First-principles data

Formula	Case	Theory	Remark	Electron Schottky barrier height with polarization pointing away from the interface [eV]	Electron Schottky barrier height with polarization pointing toward the interface [eV]	Φ<sub>p</sub> (P pointing away from the interface) [eV]	E<sub>F</sub> − E<sub>V</sub> at the interface that the polarisation points towards [eV]
hexagonal wurtzite AlN(0001) slab between the N-terminated (111) surfaces of two HfN electrodes shorted together	8 cation layers thick, rock-salt HfN strained to match the film, abrupt interfaces, single domain	self-consistent HSE06 on r²SCAN+rVV10 geometries	the same calculation in HSE06 missed its lab check; a hybrid is unreliable in the metal	1.11	2.79	4.60	2.92
shorted capacitor of wurtzite Al0.67Sc0.33N (0001) on Pt(111) and under Al(111)	8 cation planes thick, ordered alloy with zigzag chains of the rarer cation, fcc Pt and fcc Al strained to fit the film, abrupt single-domain model, polarized toward the top interface	LDA on r²SCAN+rVV10 geometries	the same calculation in HSE06 missed its lab check	1.39	0.68	1.18	1.89
MFM capacitor at 0 V (ferroelectric: tetragonal P4mm BaTiO<sub>3</sub> (001), both electrodes: Fe (001))	ferroelectric thickness 17 cation layers, BaO terminal planes, bcc iron contacts strained to match the film, ideally abrupt interfaces, one domain	RPBE on r²SCAN+rVV10 geometries	the same calculation in HSE06 missed its lab check; sensitive to the k-mesh; carriers spilled into the film in r2SCAN+rVV10, so barriers and fields reflect a pinned band edge, not the interface	-0.21	-0.23	2.09	2.11
shorted SrRuO<sub>3</sub>(001)/BaTiO<sub>3</sub>(001)/SrRuO<sub>3</sub>(001) MFM stack (tetragonal P4mm ferroelectric, SrO electrode termination)	thickness 17 cation planes, terminated by TiO<sub>2</sub>, in-plane biaxial strain -3%, SrRuO<sub>3</sub> in the cubic perovskite structure strained to match the ferroelectric, abrupt junctions, single-domain state	PBEsol on r²SCAN+rVV10 geometries	the same calculation in HSE06 missed its lab check; sensitive to spin; carriers spilled into the film in r2SCAN+rVV10, so barriers and fields reflect a pinned band edge, not the interface	1.09	-0.20	0.77	2.07
a shorted capacitor of tetragonal (P4mm) BaTiO3 (001) between Pt(001) electrodes	17 cation planes thick, ending in TiO2, at -1% biaxial strain, fcc Pt strained to fit the film, abrupt single-domain model	TASK on r²SCAN+rVV10 geometries	the same calculation in HSE06 missed its lab check; sensitive to the k-mesh; carriers spilled into the film in r2SCAN+rVV10, so barriers and fields reflect a pinned band edge, not the interface	0.60	-0.32	2.04	2.96
MFM capacitor at 0 V (ferroelectric: tetragonal P4mm BaTiO<sub>3</sub> (001), both electrodes: Rh (001))	16 cation planes thick, ending in TiO2 below and BaO above, fcc Rh strained to fit the film, abrupt single-domain model, polarized toward the top interface	PBEsol with a finer k-mesh on r²SCAN+rVV10 geometries	the same calculation in HSE06 missed its lab check	0.30	0.61	1.53	1.22
polar Pca2_1 HfO<sub>2</sub>(001) slab between the (110) faces of two tungsten electrodes shorted together	6 cation layers thick, bcc W strained to match the film, single domain with abrupt interfaces, polarization relative to cubic fluorite	LDA on r²SCAN+rVV10 geometries	the same calculation in HSE06 missed its lab check; the film is so thin that its interfaces distort its middle	1.55	1.78	2.80	2.57
a shorted capacitor of wurtzite AlN (0001) between Pt(111) electrodes	12 cation planes thick, fcc Pt strained to fit the film, abrupt single-domain model	PBEsol with a finer k-mesh on r²SCAN+rVV10 geometries	the same calculation in HSE06 missed its lab check; an electrode reconstructed	2.97	2.93	1.25	1.29
tetragonal P4mm BaTiO<sub>3</sub>(001) slab between two Rh-terminated RhAl(001) contacts held at the same potential	17 cation layers, BaO-terminated, CsCl-type RhAl strained to match the film, abrupt interfaces, single domain	HSE06 band edges on the r²SCAN+rVV10 line-up	this method missed its lab check; the electrode is strained by up to 5.7%	0.82	0.86	2.52	2.47
ferroelectric Pca2_1 Hf<sub>0.5</sub>Zr<sub>0.5</sub>O<sub>2</sub>(001) film sandwiched between Ta-terminated TaC(111) electrodes under short-circuit conditions	thickness: 8 cation planes, alloy: ordered, electrodes: TaC (B1) strained to the film, model: abrupt single-domain, P reference: cubic fluorite	RPBE on r²SCAN+rVV10 geometries	the same calculation in HSE06 missed its lab check	0.94	1.50	3.24	2.68
hexagonal wurtzite Al<sub>0.67</sub>Sc<sub>0.33</sub>N(0001) slab between the Si-terminated (111) surfaces of two NiSi<sub>2</sub> electrodes shorted together	8 cation planes thick, ordered alloy with zigzag chains of the rarer cation, fluorite-type NiSi2 strained to fit the film, abrupt single-domain model	LDA on r²SCAN+rVV10 geometries	the same calculation in HSE06 missed its lab check	0.88	0.96	1.88	1.80
polar Pca2_1 Hf<sub>0.5</sub>Zr<sub>0.5</sub>O<sub>2</sub>(001) slab between the (111) faces of two iridium electrodes shorted together	idealized single-domain stack with sharp interfaces, ordered alloy film of 8 cation planes, its in-plane lattice imposed on cubic close-packed Ir, polarization taken as the change from cubic fluorite	HSE06 band edges on the r²SCAN+rVV10 line-up	this method missed its lab check; the electrode is strained by up to 6.7%	3.29	3.40	2.51	2.40
polar Pca2_1 HfO<sub>2</sub>(001) slab between the (111) faces of two gold electrodes shorted together	8 cation layers thick, fcc Au strained to match the film, abrupt interfaces, single domain, polarization referenced to cubic fluorite	PBEsol on r²SCAN+rVV10 geometries	the same calculation in HSE06 missed its lab check; an electrode reconstructed	2.83	2.83	1.60	1.61
shorted SrNbO<sub>3</sub>(001)/KNbO<sub>3</sub>(001)/SrNbO<sub>3</sub>(001) MFM stack (tetragonal P4mm ferroelectric, SrO electrode termination)	single-domain NbO<sub>2</sub>-terminated slab, 17 cation layers thick, cubic perovskite SrNbO<sub>3</sub> constrained to the slab's in-plane lattice, abrupt contacts	PBEsol on r²SCAN+rVV10 geometries	the same calculation in HSE06 missed its lab check; sensitive to the k-mesh; carriers spilled into the film in r2SCAN+rVV10, so barriers and fields reflect a pinned band edge, not the interface; rough, as the potential in the film isn't linear	-0.51	-0.42	2.04	1.94
ferroelectric Pca2_1 HfO<sub>2</sub>(001) film sandwiched between C-terminated TaC(111) electrodes under short-circuit conditions	8 cation planes thick, rock-salt TaC strained to fit the film, single domain, polarization counted from cubic fluorite	TASK on r²SCAN+rVV10 geometries	the same calculation in HSE06 missed its lab check; an electrode reconstructed; an interface reacted	3.27	3.79	2.70	2.18
a shorted capacitor of polar (Pca21) Hf0.5Zr0.5O2 (001) between W(110) electrodes	8 cation planes thick, ordered alloy, bcc W strained to fit the film, abrupt single-domain model, polarization counted from cubic fluorite, with 1/2 F added for each outermost cation at its top interface, polarized away from the top interface	PBEsol with a finer k-mesh on r²SCAN+rVV10 geometries	the same calculation in HSE06 missed its lab check	1.22	1.63	2.83	2.42
tetragonal P4mm BaTiO<sub>3</sub>(001) slab between two Ru-terminated RuAl(001) contacts held at the same potential	17 cation layers, TiO<sub>2</sub>-terminated, CsCl-type RuAl strained to match the film, abrupt interfaces, single domain	TASK on r²SCAN+rVV10 geometries	the same calculation in HSE06 missed its lab check; the electrode is strained by up to 5.9%; carriers spilled into the film in r2SCAN+rVV10, so barriers and fields reflect a pinned band edge, not the interface	0.75	-0.01	1.86	2.62
ferroelectric Pca2_1 Hf<sub>0.5</sub>Zr<sub>0.5</sub>O<sub>2</sub>(001) film sandwiched between Ta-terminated TaN(111) electrodes under short-circuit conditions	thickness: 8 cation planes, alloy: ordered, electrodes: TaN (B1) strained to the film, model: abrupt single-domain, P reference: cubic fluorite	HSE06 band edges on the r²SCAN+rVV10 line-up	this method missed its lab check; an electrode reconstructed	1.51	2.15	4.28	3.64
polar Pca2_1 HfO<sub>2</sub>(001) slab between the (110) faces of two tantalum electrodes shorted together	8 cation layers thick, bcc Ta strained to match the film, single domain with abrupt interfaces, polarization relative to cubic fluorite	PBEsol with a finer k-mesh on r²SCAN+rVV10 geometries	the same calculation in HSE06 missed its lab check	1.21	1.63	3.21	2.79
shorted metal/Al<sub>0.75</sub>Sc<sub>0.25</sub>N/metal structure ((0001)-oriented wurtzite film, Hf(0001) electrodes)	8 cation layers thick, ordered alloy with zigzag minority-cation chains, hcp Hf strained to match the film, single domain	PBEsol with a finer k-mesh on r²SCAN+rVV10 geometries	the same calculation in HSE06 missed its lab check; an interface reacted	0.79	1.51	2.84	2.12
shorted SrRuO<sub>3</sub>(001)/PbTiO<sub>3</sub>(001)/SrRuO<sub>3</sub>(001) MFM stack (tetragonal P4mm ferroelectric, SrO electrode termination)	17 cation planes thick, ending in TiO2, cubic perovskite SrRuO3 strained to fit the film, abrupt single-domain model, with Hf in place of all the outermost cations at its top interface, polarized toward the top interface	HSE06 band edges on the r²SCAN+rVV10 line-up	this method missed its lab check; sensitive to spin; a band edge is near the Fermi level in r2SCAN+rVV10, so carriers may spill into the film	2.15	0.66	0.71	2.20
polar Pca2_1 Hf<sub>0.5</sub>Zr<sub>0.5</sub>O<sub>2</sub>(111) slab between the (0001) faces of two ruthenium electrodes shorted together	cation-ordered monodomain film of 6 cation layers, hcp Ru strained to the film lattice, sharp interfaces, P relative to cubic fluorite, top interface with 1/2 excess F per terminal cation, P toward the top electrode	r²SCAN+rVV10	the same calculation in HSE06 missed its lab check	1.89	2.14	2.75	2.49
a shorted capacitor of tetragonal (P4mm) PbZr0.5Ti0.5O3 (001) between SrO-ended SrMoO3(001) electrodes	17 cation planes thick, ending in (Zr,Ti)O2, ordered alloy, cubic perovskite SrMoO3 strained to fit the film, abrupt single-domain model	PBEsol with a finer k-mesh on r²SCAN+rVV10 geometries	the same calculation in HSE06 missed its lab check; carriers spilled into the film in r2SCAN+rVV10, so barriers and fields reflect a pinned band edge, not the interface	1.05	-0.40	1.37	2.82
ferroelectric Pca2_1 HfO<sub>2</sub>(001) film sandwiched between B-terminated TiB<sub>2</sub>(0001) electrodes under short-circuit conditions	sharp-interface monodomain model, 8 cation planes, TiB<sub>2</sub> (AlB<sub>2</sub> prototype) strained to the film's in-plane cell, cubic fluorite reference for P	RPBE on r²SCAN+rVV10 geometries	the same calculation in HSE06 missed its lab check	2.31	2.80	2.35	1.86
a shorted capacitor of wurtzite GaN (0001) between CoAl(110) electrodes	8 cation planes thick, CsCl-type CoAl strained to fit the film, abrupt single-domain model	r²SCAN+rVV10	the same calculation in HSE06 missed its lab check; sensitive to spin; in GaN, electron barriers came out too high and hole barriers too low	0.59	1.45	1.71	0.86
shorted MIM capacitor with a wurtzite Ga<sub>0.67</sub>Sc<sub>0.33</sub>N(0001) dielectric and Pt(111) electrodes	sharp-interface monodomain model, 8 cation planes, ordered supercell with zigzag minority-cation chains, Pt (fcc, Fm-3m) strained to the film's in-plane cell	PBEsol with a finer k-mesh on r²SCAN+rVV10 geometries	the same calculation in HSE06 missed its lab check	1.85	2.11	1.20	0.94
MFM capacitor at 0 V (ferroelectric: tetragonal P4mm PbTiO<sub>3</sub> (001), both electrodes: V (001))	16 cation planes thick, ending in TiO2 below and PbO above, bcc V strained to fit the film, abrupt single-domain model, polarized away from the top interface	LDA on r²SCAN+rVV10 geometries	the same calculation in HSE06 missed its lab check; the electrode is strained by up to 7.9%; sensitive to the k-mesh; carriers spilled into the film in r2SCAN+rVV10, so barriers and fields reflect a pinned band edge, not the interface	-0.01	-0.33	1.61	1.93
MFM capacitor at 0 V (ferroelectric: tetragonal P4mm PbTiO<sub>3</sub> (001), both electrodes: Rh (001))	17 cation planes thick, ending in PbO, fcc Rh strained to fit the film, abrupt single-domain model	RPBE on r²SCAN+rVV10 geometries	the same calculation in HSE06 missed its lab check	0.89	0.65	0.90	1.13
shorted MIM capacitor with a wurtzite Al<sub>0.67</sub>Sc<sub>0.33</sub>N(0001) dielectric and Pt(111) electrodes	8 cation planes thick, ordered alloy with zigzag chains of the rarer cation, fcc Pt strained to fit the film, abrupt single-domain model, with 1/3 N added for each outermost cation at its top interface, polarized toward the top interface	TASK on r²SCAN+rVV10 geometries	the same calculation in HSE06 missed its lab check	2.30	2.66	1.64	1.29
a shorted capacitor of polar (Pca21) Hf0.5Zr0.5O2 (001) between Mo(110) electrodes	8 cation planes thick, ordered alloy, bcc Mo strained to fit the film, abrupt single-domain model, polarization counted from cubic fluorite, with 1/2 H added for each outermost cation at its top interface, polarized toward the top interface	LDA on r²SCAN+rVV10 geometries	the same calculation in HSE06 missed its lab check	1.40	1.51	2.59	2.49
hexagonal wurtzite Al<sub>0.67</sub>Sc<sub>0.33</sub>N(0001) slab between the N-terminated (111) surfaces of two VN electrodes shorted together	8-cation-plane alloy slab with ordered zigzag chains of the minor cation, VN in the NaCl structure epitaxially strained to the slab, atomically abrupt contacts, no domain walls	self-consistent HSE06 on r²SCAN+rVV10 geometries	the same calculation in HSE06 missed its lab check; an electrode reconstructed; sensitive to spin; a hybrid is unreliable in the metal	2.84	2.80	1.26	1.30
a shorted capacitor of tetragonal (P4mm) PbZr0.5Ti0.5O3 (001) between Pt(001) electrodes	17 cation planes thick, ending in (Zr,Ti)O2, ordered alloy, fcc Pt strained to fit the film, abrupt single-domain model	PBEsol on r²SCAN+rVV10 geometries	the same calculation in HSE06 missed its lab check	1.22	0.82	1.18	1.58